DFT results

With r2SCAN+rVV10, we obtain for the (01$\bar{1}$1) face of trigonal BSCl (No. 156) (remark: may be polar) a γ$_{surf}$ of 0.46 J m⁻².
With r2SCAN+rVV10, we obtain for the (001) face of monoclinic PmTl$_{3}$Cl$_{6}$ (No. 14) (remark: perhaps lowered by a distortion) a γ$_{surf}$ of 0.21 J m⁻².
Calculations on the (111) face of tetragonal SnCaTe$_{2}$ (No. 129) with r2SCAN+rVV10 yield a γ$_{surf}$ of 0.42 J m⁻².
With r²SCAN, we obtain for the (10$\bar{1}$) face of triclinic Mo$_{6}$Li$_{12}$O$_{23}$Se (No. 1) a γ$_{surf}$ of 0.41 J m⁻².